Simulation summary

## AgSc4Zn5 (space group #123)
GGA-PBEsol results
calculated bandgap: 0.0 eV

## CN2Ti3(010) surface (space group #63), 12.7 Å thick film
HISS results
calculated bandgap: 0.0 eV

## Ag3InZn3 (space group #176)
HSE results
calculated bandgap: 0.0 eV

## Ag3Au2(010) surface (space group #43), 10.5 Å thick film
HSEsol results
calculated bandgap: 0.0 eV